## Mg8Hg3TcTe12 (P1), elements: Mg and Tc
r²SCAN+rVV10 results
formation energy E_f of the most favorable Mg–Tc swap defect: -0.17 eV